First-principles data

the gas-phase reaction Ge(hfac)2 → Ge(hfac) + hfac, hfac: hexafluoroacetylacetonato by PBE0-D3(BJ) → d_min(Ge-O) to the leaving ligand in the reactant 1.962 angstrom, maximum Ge–O bond distance to the dissociating ligand in the undissociated reactant 2.203 angstrom, sum of Wiberg-Mayer bond orders to the leaving ligand 0.88, Bader charge of the leaving ligand in the reactant -0.72 e, unrelaxed electronic dissociation energy 421 kJ/mol
defective SrTiO3 in the perovskite structure with 1 Sr vacancy and 2 Ti-site Ta per 4 f.u., lowest arrangement found, stress-free, space group C2 by r²SCAN+rVV10 (remark: not checked against measurements; its symmetry isn't settled) → effective coordination number (ECN) of titanium 6, largest deviation of Ti from its ideal lattice site 0.03 angstrom, average distance from Ta to its bonded neighbors 1.976 angstrom, shortest Ta–ligand distance 1.929 angstrom, effective coordination number (ECN) of tantalum 5.9, largest deviation of Ta from its ideal lattice site 0.07 angstrom
a 3-atom Mo cluster on bare CoSi2(111), ending in a Si-Co-Si trilayer by r²SCAN+rVV10 (remark: this method missed its lab check; reactions weren't searched for, so a lower one may exist) → energy of the surface-bond-breaking configuration relative to the lowest-energy intact configuration -2.40 eV
amorphous SiO2 with 4.1 OH/nm², band of the antisymmetric C-H stretch of CH3 bonded to N (the 2nd highest in wavenumber of 3 such; one mode per cell) at the reacting site after the step O-H* + O-Hf(C5H5)(NMe2)2* → (O)2Hf(C5H5)(NMe2)* + HNMe2 (earlier: HfCp(NMe2)3 binds at O-H and loses NMe2 as HNMe2), 1.5 nm² cell by rev-vdW-DF2 (remark: not checked against measurements; one small patch, and a learned potential made the glass; the product may have lower forms) → absolute IR intensity A per cell (E-field perpendicular to the surface) 5.6 km/mol
gaseous WBr2, name: tungsten dibromide by B2GP-PLYP-D3(BJ)//ωB97X-D3(BJ) → relative electronic energy of the triplet (quintet = 0) 0.26 eV
amorphous In-Zn-O with In:Zn = 1:3, In atom (bonded to 5 O; 2.79 Å from the defect) at interstitial H (charge -1; as a hydroxyl; nearest metals Zn at 2.2 Å, Zn at 2.3 Å, Zn at 2.4 Å, Zn at 2.6 Å and In at 2.8 Å) by r2SCAN (remark: not checked against measurements; a learned potential made the glass; it may ionize in a larger cell; metals trap two of the electrons, and in HSE06 such forms are almost never as stable as charge +1; without the cell's charged background, about 0.2 eV higher per unit of positive charge; with the core hole its sign may differ) → initial-state chemical shift of the In 1s binding energy from its mean in the defect-free film 0.16 eV, initial-state chemical shift of the In 1s XPS binding energy from the same atom's defect-free value 0.05 eV
oxygen at the coincidence-lattice interface of molybdenum (110) with the nitrogen-terminated (111) face of TiN, most stable site, one solute atom per 0.98 nm², matched at 14:13 surface cells, rotated by 0.8°, TiN strained by 0.2% and -2.7% by r2SCAN (remark: an idealized interface, with no sites tried inside the TiN) → distance between the oxygen solute and its closest molybdenum neighbor 2.04 angstrom, distance between the oxygen solute and its closest nitrogen neighbor 2.72 angstrom, Bader charge of solute O -1.26 e, oxygen solute atomic volume from Voronoi analysis 10.0 Å3
aqueous cleavage of the Si-O bond of Si(OH)2-O in the ring Si(OH)2O(Si(OH)2O)2 (a cluster model of strained SiO2) by HF with H3O⁺, 3 further explicit waters, etchant at 1 mol/L, its parts already together, associative path by ωB97M-V/SMD//B3LYP-D4 (remark: this method missed its lab check) → ΔE_elec of the reactant complex vs. separated reactants -64.6 kJ/mol, electronic energy of the first transition state (Si–F bond formation with hydrogen transfer) with respect to the isolated reactants -32.2 kJ/mol, electronic energy of the first intermediate (adduct) relative to the separated reactants -56.5 kJ/mol, electronic energy of the second saddle point (H transfer) relative to the separated-reactant asymptote -45.1 kJ/mol, electronic energy change on forming the second intermediate (an adduct) from the isolated reactants -53.3 kJ/mol, ΔE_el of the Si–O bond-breaking transition state TS3 vs. separated reactants -44.2 kJ/mol
H-passivated Si(001)-(2×1) with +3.0% biaxial in-plane strain, reaction SiH4(g) + H* → SiH3* + H2(g) (exchange with a surface group; the molecule's Si atom gives one of its own H atoms to the leaving group, and takes the surface's) at a surface Si atom, 2.51 nm² cell by ωB97M-V//r²SCAN+rVV10 with a CCSD(T) cluster correction (remark: not checked against measurements) → activation energy from the adsorbed state 2.52 eV, E_TS − E(separated reactants) 2.24 eV, reverse barrier from the adsorbed products 2.39 eV, overall reaction barrier, maximum energy rise from any state to a subsequent state, including product desorption 2.52 eV
hydrogen interstitial (H_i) in a-In-Ga-Zn-O with In:Ga:Zn = 2:1:2, 161-atom sample no. 4, Fermi level at the conduction band minimum, against ½H2 by HISS (remark: a learned potential made the glass; not checked against measurements) → lowest formation energy over sites at charge -1, considering only hydride configurations at -1 0.49 eV
a-SiCN:H (39 at.% H, Si36N22C28H54), reaction Si-N + H2 → Si-H + H-N of one molecule with one Si-N bond, at one 1.78 Å bond picked as typical, with the attacked Si bonded to 3 N and 1 C, and the leaving N to 3 Si at angles of 120° and 125° to the bond by PBE0-D3(BJ) on r²SCAN+rVV10 geometries (remark: the same calculation in r2SCAN+rVV10 missed its lab check on reaction energies; the glass is a bond-switching model) → energy of reaction from the separated gas molecule and glass, negative when energetically favored 0.87 eV
single Ir atom on freestanding monolayer 1H-WSe2 with one W and three adjacent Se atoms removed from the upper face, where it lands from above, in a periodic sheet of 77 atoms by HSE06+rVV10 on r²SCAN+rVV10 geometries → HOMO energy relative to the vacuum level on the atom's side -5.38 eV, E_LUMO vs. vacuum level on the side with the atom -4.62 eV
amorphous InGaZnO4 with a low mass density of 5.53 g cm⁻³, O atom (neighbours Ga at 1.77 Å (which has 3 O), In at 2.18 Å (5 O), In at 2.21 Å (5 O); 2.66 Å from the defect) at an O vacancy (charge +2; the missing O was bonded to 1 In, 1 Ga and 2 Zn; nearest metals Ga at 2.4 Å, In at 2.5 Å, Zn at 2.5 Å, Zn at 2.8 Å and Ga at 3.2 Å) by HSE06 on r²SCAN geometries (remark: such values missed their lab check; a learned potential made the glass) → C_Q (e²qQ/h) of ¹⁷O 7.17 MHz, asymmetry parameter η of the electric field gradient tensor 0.04
otherwise clean Si(001)-2×1, reaction BH2* → BH* + H* (decomposition of an adsorbed fragment; the group's H moves to a surface Si atom that is three or more bonds from its site, and its B atom bonds to a surface Ge atom that is bonded to its site) at the two atoms of one dimer (Ge-BH2 and Ge-H), 2.36 nm² cell by r²SCAN+rVV10 (remark: a state with two lone dangling bonds may have a lower, spin-polarized form; the surface rearranged as it relaxed) → H-Si bond length of the newly formed bond in the product 1.49 angstrom, B-Ge bond length of the newly formed bond in the product 2.03 angstrom
I atom loss from gaseous GaClI to form GaCl by PBE0-D3(BJ)//ωB97X-D3(BJ) (remark: not checked against measurements) → bond dissociation energy at 0 K 1.04 eV
Ta (Im-3m), in tension along [221], other stresses relaxed by r2SCAN → length of the most stretched Ta–Ta bond at 12.5% tensile strain 3.185 angstrom, length of the most stretched Ta–Ta bond at 15% tensile strain 3.267 angstrom, length of the most stretched Ta–Ta bond at 17.5% tensile strain 3.340 angstrom, length of the most stretched Ta–Ta bond at 20% tensile strain 3.411 angstrom
amorphous HfO2 film between (111)-oriented platinum electrodes, model's 3 Hf atoms bonded to five O and two Pt in the amorphous HfO2 in a stack by PBEsol on r²SCAN geometries (remark: atoms' shifts narrowly missed their lab check; one small model of the interface; the stack has a lower, rebuilt form; the shift's zero is unsure by a few tenths of an eV; the frozen core made Hf's shifts 21% too large in test molecules) → mean initial-state ΔE_B(Hf 4f) relative to the mean E_B at 3–5.5 Å from the metal in amorphous HfO2 -0.12 eV, minimum initial-state Hf 4f core-level shift relative to the mean line in amorphous HfO2 3 to 5.5 Å from the metal -0.21 eV, max. initial-state Hf 4f BE shift vs. the mean BE in a-HfO2, 3–5.5 Å from the metal -0.05 eV
titanium disilicide (TiSi2) (Fddd), Ti-site vacancy (V_{Ti}), with a the shortest axis and c the longest by r²SCAN + transition-state theory with r²SCAN vibrations (remark: this method missed its lab check on diffusion in compounds) → log10(D_defect,c / cm² s⁻¹) at 300 °C -33.9
Si(OEt)4 adsorbed on a free monolayer of MoS2, coverage 0.72 per nm², intact by r²SCAN+rVV10 → net Bader charge of the adsorbate -0.01 e, vacuum level shift upon adsorption -0.52 eV
ion-pair channel e⁻ + Ti(SiH3)4(g) → Ti(SiH3)3⁺(g, rearranged) + SiH3⁻(g) + e⁻ by B2GP-PLYP-D3(BJ)//ωB97X-D3(BJ) (remark: not checked against measurements) → thermodynamic threshold energy at 0 K 6.32 eV
the reaction WOF4* + AlH2* → WOF3* + AlH2F* on W(110) by harmonic transition-state theory on r²SCAN+rVV10//rev-vdW-DF2 (remark: the same calculation in rev-vdW-DF2 missed its lab check on barriers) → log10 k_fwd (s⁻¹ per site, unit coverages) at 200 °C 8.9, log10 k_fwd (s⁻¹ per site, unit coverages) at 300 °C 9.4, log10 k_fwd (s⁻¹ per site, unit coverages) at 400 °C 9.8, log10 of the site-normalized backward rate constant in s⁻¹ at unit coverages, 300 °C -6.7
parallel bilayer of PtS2 on H-MoTe2 sliding from AbA BcA to AbA CaB stacking, sites lettered from the bottom, anions in capitals, strained to a common lattice by r²SCAN+rVV10 (remark: not checked against measurements) → sliding barrier (out of AbA BcA stacking) 30.51 meV per unit cell, sliding barrier per area (out of AbA BcA stacking) 2.824 meV/Å², activation barrier E_a for lateral sliding from the AbA CaB stacking order 13.57 meV per unit cell, peak interlayer shear stress (out of AbA BcA stacking) 652 MPa
short-circuited SrRuO3/PbTiO3/SrRuO3 (001) capacitor with a tetragonal P4mm film and SrO-terminated electrodes, 25 cation planes thick, ending in TiO2, cubic perovskite SrRuO3 strained to fit the film, abrupt single-domain model, planes counted from the interface that the polarization points away from by r²SCAN+rVV10 (remark: not checked against measurements) → out-of-plane polar cation–anion displacement δ_z in cation plane 7 0.22 angstrom, out-of-plane polar cation–anion displacement δ_z in cation plane 8 0.28 angstrom, out-of-plane polar cation–anion displacement δ_z in cation plane 9 0.22 angstrom, out-of-plane polar cation–anion displacement δ_z in cation plane 10 0.28 angstrom, out-of-plane polar cation–anion displacement δ_z in cation plane 11 0.22 angstrom, out-of-plane polar cation–anion displacement δ_z in cation plane 12 0.28 angstrom
one Ti atom in Cu(100) (substitutional site, top surface layer) by BEEF-vdW on rescaled rev-vdW-DF2 geometries (remark: the same calculation in rev-vdW-DF2 missed its lab check on pure metals; magnetic, but relaxed without spin) → ΔE_sub (Ti from Ti(s), Cu to Cu(s)) 0.77 eV, E_seg (vs. equivalent site 5.4 Å deep, negative when this site is preferred) 0.61 eV
overlayer of N atoms on the mixed Mo/Si termination of tetragonal MoSi2(110), 1.25 nm² cell by r²SCAN+rVV10//rev-vdW-DF2 (remark: not checked against measurements; the surface itself rearranges; may be far too high, as forms that rebuild the surface were set aside) → integral formation energy per adsorbate at 12.0 nm⁻², referred to gaseous N2 -0.58 eV, integral formation energy per adsorbate at 13.6 nm⁻², referred to gaseous N2 -0.46 eV, integral formation energy per adsorbate at 16.8 nm⁻², referred to gaseous N2 -0.19 eV
hexagonal SnNi3, r2SCAN structure by HSE06 → Fermi velocity averaged over the Fermi surface 6.18 ×10⁵ m/s
Mg-for-Al substitution at the (21-30) 180° domain wall of wurtzite-structure AlN, an IDB* with a kink every 2½ cells, whose step moves those kinks, at +2% biaxial strain across the polar axis, charge -1, one defect per 82 Å² of wall by LDA on r²SCAN+rVV10 geometries (remark: not checked against measurements; uncorrected for its images' field, which can attract the wall) → defect binding energy at the domain wall, where positive values favour binding 0.107 eV, absolute energy difference between the two domains 0.001 eV
copper dialuminide (CuAl2) (I4/mcm), freestanding 1.84-nm-thick (110)-oriented thin film, 17 atomic layers, both faces Al-terminated and cut 1.35 Å above the next Al layer, with 4.9 H atoms/nm² adsorbed in an ordered layer on the top face by r2SCAN → density of states at the Fermi energy per conductor atom 0.315 states/(eV atom)
CCCCC* formation from the C5* ring on Mo(321), ring-C5: a ring of bare carbon atoms by harmonic transition-state theory on optB88-vdW//rev-vdW-DF2 (remark: the same calculation in rev-vdW-DF2 missed its lab check on barriers) → log10 of the forward rate constant in s⁻¹ at 200 °C 9.7, log10 of the forward rate constant in s⁻¹ at 300 °C 10.3, log10 of the forward rate constant in s⁻¹ at 400 °C 10.8, log10 of the reverse rate coefficient in s⁻¹ at 300 °C -6.9
Al3YN4 (Cm), In substituting for Al (In_{Al}), an ordered alloy, on the 2a site with 4 N neighbours at a mean 1.96 Å by G0W0@r²SCAN + r²SCAN relaxation energies (remark: a charge may not be stable; a lower state may be missing; the host's gap may be too narrow; not converged with the cell's size; not checked against measurements) → charge-state transition level (-2/0) referenced to the VBM 3.69 eV
the reaction CH3CH* + O* → CH2CH* + OH* on Ir(211) by r²SCAN+rVV10//rev-vdW-DF2 (remark: the same calculation in rev-vdW-DF2 missed its lab check) → reaction barrier referenced to the separately adsorbed reactants 1.72 eV
appearance of Ba⁺ from gas-phase BaH under electron impact (co-products: H + 2 e⁻) by CCSD(T)//ωB97X-D3(BJ) (remark: not checked against measurements) → thermodynamic threshold energy at 0 K 7.15 eV